At the DFT (r2SCAN) level, Mn5S4Se (Cm) (remark: not the ground state) shows a mass per unit volume of 3.456 g/cm³, a mean nearest-neighbour (NN) spacing of 2.455 Å, a lattice parameter a of 13.37 Å, a length of lattice vector b of 4.032 Å, a lattice parameter c of 9.877 Å and a β (conventional cell) of 119.6 deg. At the hybrid DFT (HSE06) level, Ag<sub>3</sub>TiF<sub>7</sub> (Cm, No. 8) shows a V/N of 14.8 Å3/atom. At the hybrid DFT (HSE06) level, HgTe (P4<sub>2</sub>/mnm, No. 136) (+0.5% equibiaxial strain in (001)) shows a total energy per atom referenced to zero strain of 0.305 meV/atom and a direction-averaged in-plane stress σ<sub>ip</sub> (positive for tension) of 0.261 GPa. At the hybrid DFT (HSE06) level, CaGaH<sub>5</sub> (P2<sub>1</sub>, No. 4) (+2% equibiaxial strain in (001)) shows a theoretical direct band gap of 4.085 eV, a total energy per atom referenced to zero strain of 2.002 meV/atom and a direction-averaged in-plane stress σ<sub>ip</sub> (positive for tension) of 1.448 GPa. At the revTPSS level, RbKZn2P2 (P-3m1) shows an electron band mass of 0.15 m0. According to hybrid DFT (HSE06), CsRbHOI (Cm, No. 8) (remark: doubtful: the cells may differ in a second way, such as a distortion that only some of them made, so their differences needn't come from the stated change) has a theoretical band gap of 4.70 eV. At the hybrid DFT (HSE06) level, BaTeSeS (Pmm2, No. 25) shows an electronic density of states near the Fermi level (within about 0.4 eV) of 0.099 states/eV per atom. At the DFT-PBEsol level, Pt<sub>4</sub>AuCuSn<sub>2</sub> (Amm2, No. 38) (remark: without LO-TO splitting) shows a top zone-centre optical mode of 180 1/cm.